## rutile SnO2, gold incorporated on the tin sublattice (Au_Sn), charge +1, atom: Sn with 6 O at 2.05 to 2.09 Å, 3.2 Å from the defect
PBEsol ΔSCF on r²SCAN geometries results
remark: such values missed their lab check, which had only other elements
core-level Sn 3d binding-energy shift (relative to the perfect crystal): 0.31 eV

## IrAl(001)/BaTiO3(001)/IrAl(001) capacitor (P4mm film, Ir-terminated electrodes) under short-circuit boundary conditions, 16 cation planes thick, ending in TiO2 below and BaO above, CsCl-type IrAl strained to fit the film, abrupt single-domain model, polarized away from the top interface
PBEsol on r²SCAN+rVV10 geometries results
remark: the same calculation in HSE06 missed its lab check; the electrode is strained by up to 6.2%; carriers spilled into the film in r2SCAN+rVV10, so barriers and fields reflect a pinned band edge, not the interface
electron barrier (interface that the polarization points away from): -0.24 eV
electron barrier (interface that the polarization points toward): -0.14 eV
hole barrier (interface that the polarization points away from): 2.06 eV
hole barrier (interface that the polarization points toward): 1.96 eV

## c-Si, pair made of interstitial carbon and a substitutional antimony impurity (C_i–Sb_Si), charge 0, Cs symmetry, local vibrational mode: the 3rd highest of 3, mostly of atoms other than the defect's C
HSE06 at r²SCAN's lattice results
harmonic wavenumber (64-site cell, one k-point): 548 cm-1

## solid V(NMe2)4, molecular crystal, space group P-1, 4 formula units per primitive cell
r²SCAN-D4//rev-vdW-DF2 results
remark: the same calculation in rev-vdW-DF2 missed its lab check on differences between like compounds
static sublimation energy (no vibrations): 81.4 kJ/mol
sublimation enthalpy at 298 K: 77.3 kJ/mol
D4 dispersion part of the static sublimation energy: 53.2 kJ/mol

## a-In-Zn-O (cation ratio In:Zn = 1:3), O atom (neighbours Zn at 1.99 Å (which has 4 O), In at 2.06 Å (4 O), In at 2.18 Å (5 O), In at 2.44 Å (5 O); 2.7 Å from the defect) at an O vacancy (charge 0; the missing O was bonded to 2 In and 1 Zn; nearest metals Zn at 1.6 Å, In at 1.9 Å, In at 2.3 Å, Zn at 2.7 Å and Zn at 3.1 Å), 1 eV broadening, energy scale calibrated to ZnO's measured peak
r²SCAN with a full core hole results
remark: not checked against measurements; a learned potential made the glass; it may ionize in a larger cell
peak cross-section of the O K-edge absorption (the only peak): 1.09 Mb

## *CH3CC → *CH2CC + *H on Al3Ti(110) (Al-terminated)
optB88-vdW//rev-vdW-DF2 results
remark: not checked against measurements
reaction energy (each species adsorbed separately): 0.32 eV

## gas-phase reaction PH3 + H2O → PH2(OH) + H2
transition-state theory on ωB97M(2)//PBE0-D3(BJ) results
remark: not checked against measurements; the barrier from the reactants' complex may be much higher
log10 of the rate per molecule in s⁻¹ under 100 Pa of the co-reactant (200 °C): -27.9
log10 of the rate per molecule in s⁻¹ under 100 Pa of the co-reactant (300 °C): -22.5
log10 of the rate per molecule in s⁻¹ under 100 Pa of the co-reactant (400 °C): -18.6

## reduced-density amorphous InGaZnO4 (ρ = 5.24 g cm⁻³), O atom (bonded to 1 In, 1 Ga and 1 Zn at 1.89 to 2.00 Å), defect-free, quenched sample 8
LAK on r²SCAN geometries results
remark: such values missed their lab check; a learned potential made the glass
quadrupole coupling C_Q of ¹⁷O: 4.54 MHz

## gas-phase diatomic IrI dissociating to Ir + I
PBE0-D3(BJ)//ωB97X-D3(BJ) results
remark: not checked against measurements; includes a large, rough spin-orbit shift
bond dissociation energy at 0 K: 2.60 eV

## bilayer of GaSe-type In2SSe (Se-In-In-S from the bottom) on InSe in AbbA CaaC stacking, sites lettered from the bottom, anions in capitals, strained to a common lattice
rev-vdW-DF2 results
remark: not checked against measurements; sensitive to the choice of valence shells
energy relative to AbbA BccB stacking: -0.42 meV per unit cell
interlayer spacing between the facing atomic planes: 3.027 Å

## AgAuCd2 (Fm-3m), r2SCAN structure
r2SCAN results
remark: the lattice has imaginary phonons at 295 K in one or more functionals
product ρλ of resistivity and mean free path (constant mean free path): 9.63 ×10⁻¹⁶ Ω m²

## hexagonal ZnO (P63mc) with F substituting for 2.78% of the O atoms (1.2×10²¹ cm⁻³), periodic array of neutral dopants, at the undoped r2SCAN lattice, no spin-orbit coupling
TASK on r²SCAN geometries results
remark: the same calculation in HSE06 missed its lab check
calculated change in the band gap (undoped host with as many electrons in jellium): -0.068 eV
rise of the absorption edge (undoped host with as many electrons in jellium): 1.225 eV
optical effective mass (undoped host with as many electrons in jellium): 0.458 m_e
unscreened plasma energy (undoped host with as many electrons in jellium): 1.88 eV

## isolated neutral H–Fe atom pair, lowest electronic state found, head-on collision, by centre-of-mass energy
scalar-relativistic PBE0 results
remark: not checked against measurements
distance of closest approach (at 1 eV): 1.063 Å
distance of closest approach (at 3 eV): 0.974 Å
distance of closest approach (at 10 eV): 0.807 Å
distance of closest approach (at 30 eV): 0.618 Å
distance of closest approach (at 100 eV): 0.4265 Å
distance of closest approach (at 300 eV): 0.2821 Å

## baddeleyite-type HfO2, pair made of interstitial hydrogen and carbon incorporated on the oxygen sublattice (H_i–C_O), on the O site with 3 Hf neighbours at a mean 2.08 Å, net spin 0 μB at charge +3 and 1 μB at charge +2, in a metastable form at charge +2
HISS results
remark: it has rearranged away from the named sites; one charge is never the lowest (negative U)
mass-weighted displacement ΔQ between the charge states (+3/+2): 3.56 amu^½ Å
largest displacement of an atom between the charge states (+3/+2): 0.28 Å

## B/La co-substituted wurtzite AlN with cation-site fractions of 12.5% B and 12.5% La, stress-free, one quasi-random Al36B6La6N48 cell
r²SCAN+rVV10 results
longitudinal sound speed along c at open circuit: 8.91 km/s

## clean Cu2O(111) surface, ordered monolayer of the phosphonic acid C12H24F3O3P (R-PO(OH)2 → RPO3H* + H*, R = 12,12,12-trifluorododecyl, H* on a surface anion), 3.23 molecules per nm², 1 per cell
rev-vdW-DF2 results
remark: not checked against measurements; a non-stoichiometric surface may be more stable; includes a rearrangement of the surface
reaction energy per molecule (from the uncoated surface and the gas, negative if favourable): -3.13 eV
reaction energy per area (from the uncoated surface and the gas, negative if favourable): -10.1 eV/nm²